Q: What does PBEsol give for tetragonal SiGe5N8 in I-4?
A: The static dielectric constant ε_0 is 11.7.

Task: estimate the PBEsol result for monoclinic Sn2HfGeO8 in P2/m.
Answer: static dielectric constant ε_0 15.4

Q: What does PBEsol give for cubic Ag4BrCl3 in Pm-3m?
A: The static dielectric constant ε_0 is 13.3.

Task: estimate the LDA result for perovskite barium stannate (remark: doubtful).
Answer: static dielectric constant ε_0 19.3
Experimentally, it has a static permittivity of 18 (cubic perovskite).

Q: What does PBEsol give for ZrGe2Si3O12 in P1?
A: The static dielectric constant ε_0 is 5.8.

Q: What does PBEsol give for monoclinic GaAl2In2Y3N8 in Cm?
A: The static dielectric constant ε_0 is 47.5.

Q: What does PBE give for CuAgAl2S4 in I-4?
A: The static dielectric constant ε_0 is 8.6.

Task: estimate the PBEsol result for trigonal Si6SnC5 in P31m (remark: doubtful).
Answer: static dielectric constant ε_0 16.8

Q: What does PBEsol give for trigonal Al6Sb5As in P31m (remark: doubtful)?
A: The static dielectric constant ε_0 is 12.9.

Q: What does PBE give for monoclinic Zr3Hf3N4O6 in Cm?
A: The static dielectric constant ε_0 is 19.7.

Q: What does PBEsol give for cubic TiZrSrBaO6 in F-43m?
A: The static dielectric constant ε_0 is 171.6.

Task: estimate the r2SCAN result for triclinic PbLi3NaO4 in P-1.
Answer: static dielectric constant ε_0 14.1

Task: estimate the PBE+D3(BJ) result for trigonal PbSiN2 in P3m1 (remark: doubtful).
Answer: static dielectric constant ε_0 12.0

Q: What does PBE give for Li2TaNbO6 in R3?
A: The static dielectric constant ε_0 is 23.5.

Task: estimate the PBE result for high-temperature tetragonal niobium oxyphosphate.
Answer: static dielectric constant ε_0 11.2

Q: What does LDA give for rhombohedral In3AlO6 in R3?
A: The static dielectric constant ε_0 is 12.3.

Q: What does PBEsol give for BaSrTe2 in P4/mmm?
A: The static dielectric constant ε_0 is 13.1.

Task: estimate the PBEsol result for tetragonal Ac2O2BrCl in P4mm.
Answer: static dielectric constant ε_0 13.8

Q: What does PBEsol give for fluorite-type magnesium fluoride?
A: The static dielectric constant ε_0 is 9.8.
When MgF2 (phase not stated) is measured, the static permittivity is 5.5 (radar frequency).

Task: estimate the PBE result for defect chalcopyrite zinc gallium telluride in I-4 (remark: doubtful).
Answer: static dielectric constant ε_0 13.6

Q: What does PBE give for Ba2TiSnO6 in Fm-3m?
A: The static dielectric constant ε_0 is 36.9.

Task: estimate the PBEsol result for rhombohedral GaInC3N6 in R3c.
Answer: static dielectric constant ε_0 11.0

Q: What does PBEsol give for tetragonal B3P2As in I-4m2 (remark: doubtful)?
A: The static dielectric constant ε_0 is 9.7.

Q: What does PBEsol give for cubic SnZrSrBaO6 in F-43m?
A: The static dielectric constant ε_0 is 83.4.